Calculated properties

Ca₂VO₄ (#139), double counting: following, kelvin: 600 by r²SCAN+DMFT at 600 K → percentage of magnetic-ion-derived states at the poorer edge of the DMFT gap Eg, reported as 0 if Eg is zero or set by a wide band 0.00 %
Sn₂Sb₂Se₅ (#62) by r2SCAN meta-GGA → ρ 5.61 g/cm3, energy relative to competing phases 20 meV atom⁻¹, energy of cohesion 3.04 eV/atom